| Formula | Space group | Functional | Formation energy [eV/atom] |
|---|---|---|---|
| hexagonal Sr2NiAg | P63/mmc, hexagonal | PBEsol | -0.1 |